[Boltzmann equation in PET-MAD, on a structure that the potential relaxed and DFT didn't] trigonal As4Ga4Sr (P-3m1), temperature: 300, grain: 50: mean phonon thermal conductivity κph at 300 K and 50 nm grain size from the Boltzmann transport equation with a machine-learned interatomic potential = 5.24 W/m-K
[Boltzmann equation in PET-MAD, on a structure that the potential relaxed and DFT didn't] rhombohedral As2HfSr (R-3m), temperature: 300, grain: 50: mean phonon thermal conductivity κph at 300 K and 50 nm grain size from the Boltzmann transport equation with a machine-learned interatomic potential = 2.95 W/m-K